compound & symmetry & system & functional & remark & result \\
\hline
interstitial oxygen in amorphous indium gallium oxide (In:Ga = 3:1) & - & site with a peroxide configuration at q = 0, O–Ga = 2.07 Å and O–In = 2.25, 2.61 Å on one O, O–In = 2.05, 2.19 Å on the other & HSE06 hybrid DFT & a learned potential made the glass; not checked against measurements, and a related check on crystals missed; a single hole may be bound too weakly; one site in one model & (0/−) CTL below the CBM 0.33 eV; (−/2−) CTL below the CBM 0.67 eV; (0/−) CTL above the VBM 1.93 eV; (−/2−) CTL above the VBM 1.59 eV \\
Ta adatom on a free-standing 1H-MoS2 monolayer with a V_S2 column vacancy (top and bottom S of the same column missing) & - & relaxed adsorption geometry & r2SCAN+rVV10 & this method missed its lab check & absolute out-of-plane displacement from the sheet mid-plane 1.72 angstrom \\
α-cristobalite SiO2(101) surface with a single-silanol density of 4.9 nm⁻² & - & reaction O-MoCl4* + H2O → O-MoCl3(OH)* + HCl (co-reactant's ligand exchange; following O-H* + MoCl5 → O-MoCl4* + HCl; the grafted Mo is bonded to one O of the surface), 1.63 nm² surface cell & transition-state theory on rev-vdW-DF2//r2SCAN+rVV10 & r2SCAN+rVV10 missed its lab check on barriers; a lower path may exist; the products lie above the transition state & common logarithm of the rate constant in s⁻¹ for the adsorbed reactant to cross the barrier at 400 °C 6.4 \\
dissociative attachment of a free electron to AlH(AsH3) (gas phase, products Al(AsH3)⁻ and H) & - & - & r2SCAN-D4//ωB97X-D3(BJ) & not checked against measurements; the neutral has a lower form & thermochemical reaction threshold ΔE(0 K) 2.09 eV \\
CO adsorbate layer on the Si termination of HfSi(210) (axis convention b < c < a) & - & surface cell area 1.07 nm² & harmonic free energies on RPBE//rev-vdW-DF2 & not checked against measurements; rough, and ignores reactions & equilibrium surface coverage at 200 °C under 10 Pa of CO 0.0 per nm²; equilibrium surface coverage at 300 °C under 10 Pa of CO 0.0 per nm²; equilibrium surface coverage at 400 °C under 10 Pa of CO 0.0 per nm² \\
Ga dangling bond (two As and one O neighbours) near the interface of Al2O3 on Ga-terminated GaAs(001) & - & 0.5 Å into the GaAs from interface 2, the lower cation-terminated (001) face of GaAs against Al2O3, total charge 0, reaction: Ga-H → bare Ga + H in a nearby bond & HSE06 + transition-state theory with a kT/h prefactor & one path at one site in one model; not checked against measurements & lg(kf/s⁻¹), ZPE-corrected, at 125 °C -18.6; lg(kf/s⁻¹), ZPE-corrected, at 400 °C -5.5; log10(k_reverse [s⁻¹]) at 125 °C, incl. ZPE 10.6; log10(k_reverse [s⁻¹]) at 400 °C, incl. ZPE 11.8 \\
decomposition of HCOOH* to HCOO* + H* on the (110) surface of molybdenum precovered with ethylbenzene at 1.7 molecules per square nanometer & - & 1.75 nm² cell, PhEt: ethylbenzene & rev-vdW-DF2 & not checked against measurements; the search may have missed a lower arrangement of the layer & ΔE_rxn (species adsorbed separately) -1.22 eV \\
CH3CH2OH/Co(0001) & - & - & optB88-vdW//rev-vdW-DF2 & the same calculation in rev-vdW-DF2 missed its lab check on binding energies & ΔG of adsorption at 200 °C and a pressure of 10 Pa, harmonic adsorbate model 0.50 eV; ΔG of adsorption at 300 °C and a pressure of 10 Pa, harmonic adsorbate model 0.73 eV; ΔG of adsorption at 400 °C and a pressure of 10 Pa, harmonic adsorbate model 0.97 eV \\
one H atom on free-standing monolayer h-BN with a divacancy & - & - & r2SCAN+rVV10 & r2SCAN+rVV10 missed the one such barrier measured & saddle-point energy for passage through the sheet relative to the isolated atom -5.02 eV; energy relative to ½ H2 (at the transition state for passing through) -2.69 eV; energy relative to an adatom on the pristine sheet (at the transition state for passing through) -4.94 eV \\
amorphous gallium-zinc oxide (1:1 Ga:Zn) & - & O vacancy holding one H (charge 0; as H on metal; the missing O was bonded to 1 Ga and 3 Zn; nearest metals Zn at 1.7 Å, Zn at 2.0 Å, Ga at 2.2 Å, Zn at 2.7 Å and Ga at 3.3 Å) & HSE06 hybrid DFT & not checked against measurements; a learned potential made the glass & Eq − ½(E_(q−1) + E_(q+1)) (> 0: charge state q never stable) 0.89 eV \\
Ru & P63/mmc & free-standing 0.94 nm thick (10-10) film, 8 atomic layers, both faces Ru-terminated and cut 0.78 Å above the next layer & RPBE on rescaled r2SCAN geometries & functionals differ widely on its moments & DOS at EF 1.33 states/(eV atom) \\
Cu5 cluster adsorbed on the bare WC(0001) surface with W termination & - & energetically preferred 3D or upright adsorption geometry & r2SCAN+rVV10 & - & minimum Cu–Cu distance within the cluster 2.35 angstrom; min. distance to a surface tungsten atom 2.43 angstrom; Bader net charge on the supported cluster (positive = electron-deficient) -0.97 e; net Hirshfeld spin moment of the cluster 0.0 μ_B; adhesion energy relative to the free cluster frozen in its supported geometry (positive = bound) 10.68 eV \\